amorphous In-Ga-Zn oxide (In:Ga:Zn = 4:2:3), In atom (bonded to 6 O; 3.94 Å from the defect) at an O vacancy holding two H (charge +2; as one H on metal and a hydroxyl; the missing O was bonded to 3 In; nearest metals In at 2.0 Å, In at 2.2 Å, In at 2.2 Å, Ga at 3.0 Å and Zn at 3.1 Å)
functional: HSE06 on r2SCAN geometries
remark: such values missed their lab check, which had only other elements; a learned potential made the glass
¹¹⁵In quadrupole coupling C_Q (eQV_zz/h): -154 MHz

H-containing amorphous SiBCN (8 at.% H, simulated as Si28B24N54C8H10), reaction Si-N + H2O → Si-OH + H-N of one molecule with one Si-N bond, for one typical 1.71 Å bond joining the target Si (neighbors: 3 N, 1 C) to the leaving N (neighbors: 1 H, 2 Si, angles to this bond 114° and 128°)
functional: rev-vdW-DF2 on r2SCAN+rVV10 geometries
remark: barely checked against measurements; the glass is a bond-switching model; this glass's gap and easiest reactions may be those of defects; probably about 0.2 eV too low, to judge by coupled cluster on molecules; the attacked bond doesn't fully break
ΔE‡ (relative to the separated gas molecule and glass): 1.46 eV
ΔE‡ relative to the molecule's lowest minimum beside the bond: 2.10 eV

amorphous InGaO_x (In/Ga = 1/1), Ga atom (bonded to 4 O at 1.84 to 1.89 Å) (the lower in coupling of 2 such), melt-quench model no. 4, without defects
functional: LAK on r2SCAN geometries
remark: such values missed their lab check; a learned potential made the glass
⁷¹Ga quadrupolar coupling constant C_Q: -19.3 MHz

isolated Ar⁰–Cu⁰ atom pair, lowest-energy state found, with respect to the isolated atoms
functional: scalar-relativistic LDA
remark: not checked against measurements
interatomic potential energy U(r) at r = 1.8 Å: 1.154 eV
interatomic potential energy U(r) at r = 2 Å: 0.255 eV
interatomic potential energy U(r) at r = 2.2 Å: -0.031 eV
interatomic potential energy U(r) at r = 2.4 Å: -0.106 eV
interatomic potential energy U(r) at r = 2.6 Å: -0.117 eV
interatomic potential energy U(r) at r = 2.8 Å: -0.108 eV